First-principles data

YI3, sheet, on the lattice of NpI3 | DFT-r2SCAN | hole eff. mass (directional harmonic avg.) 0.681 m0